{"compound": "amorphous SiO2 with 4.1 OH per nm²", "system": "bis(ethylcyclopentadienyl)ruthenium adsorbed on a full inhibitor layer of (dimethylamino)dimethyl(octyl)silane (bound by SiMe2(nOct)(NMe2) + H* → SiC10H23* + C2H7N; 2.8 per nm²), less one molecule per cell,, 1.45 nm² cell, gas at 10 Pa", "method": "transition-state theory on HSE06-D3(BJ)//r2SCAN+rVV10", "remark": "not checked against measurements; a better pose may have been missed; one patch of a glass that a learned potential made; the reference layer relaxed to a lower form; the slab has a lower form; with estimated vibrations", "log10 of the equilibrium fractional coverage of the molecular (non-dissociated) precursor state at 250 °C, ignoring its reactions": -6.6}
{"compound": "a-HfO₂ with 6.7 F/nm²", "system": "tricarbonyl(trimethylenemethane)ruthenium adsorbed on a full inhibitor layer of aniline (bound by aniline → aniline*; 3.3 per nm²), less one molecule per cell,, in-plane cell area 1.19 nm², pressure of the gas 10 Pa", "method": "transition-state theory on HSE06-D3(BJ)//r2SCAN+rVV10", "remark": "not checked against measurements; one patch of a glass that a learned potential made; the slab has a lower form; with estimated vibrations", "log10 of the equilibrium fractional coverage of the molecular (non-dissociated) precursor state at 250 °C, ignoring its reactions": -6.9}
{"compound": "clean (100) surface of TiN", "system": "Mo(CO)6 adsorbed on a full inhibitor layer of trichloro(propyl)silane (bound by Si(nPr)Cl3 → SiC3H7Cl2* + Cl*; 1.7 per nm²), less one molecule per cell,, in-plane cell area 1.78 nm², pressure of the gas 10 Pa", "method": "transition-state theory on r2SCAN+rVV10", "remark": "not checked against measurements; its electronic state is in doubt; with estimated vibrations", "log10 of the equilibrium fractional coverage of the molecular (non-dissociated) precursor state at 250 °C, ignoring its reactions": -2.1}
{"compound": "bare W(110)", "system": "MoCl5 adsorbed on a full inhibitor layer of butanethiol (bound by BuSH → C4H9S* + ½ H2; 6.1 per nm²), 1.48 nm² cell, gas at 10 Pa", "method": "transition-state theory on r2SCAN+rVV10", "remark": "not checked against measurements; each molecule is taken to wait as the bound ion; the adsorbed precursor is ionized, so this holds only at about one per cell; with estimated vibrations", "log10 of the equilibrium fractional coverage of the molecular (non-dissociated) precursor state at 400 °C, ignoring its reactions": -1.7}
{"compound": "Ru(0001) (clean surface)", "system": "trihydrido(trimethylamine)aluminium adsorbed on a full inhibitor layer of (dimethylamino)trimethylsilane (bound by SiMe3(NMe2) → SiC5H14N* + ½ H2; 1.9 per nm²), less one molecule per cell,, in-plane cell area 1.57 nm², pressure of the gas 10 Pa", "method": "transition-state theory on rev-vdW-DF2//r2SCAN+rVV10", "remark": "not checked against measurements; with estimated vibrations", "log10 of the equilibrium fractional coverage of the molecular (non-dissociated) precursor state at 250 °C, ignoring its reactions": 0.0}
{"compound": "Cu(111) (clean surface)", "system": "hydridodimethylaluminium adsorbed on a full inhibitor layer of butanethiol (bound by BuSH → C4H9S* + ½ H2; 6.1 per nm²), in-plane cell area 1.48 nm², pressure of the gas 10 Pa", "method": "transition-state theory on r2SCAN+rVV10", "remark": "not checked against measurements; with estimated vibrations", "log10 of the equilibrium fractional coverage of the molecular (non-dissociated) precursor state at 250 °C, ignoring its reactions": -9.4}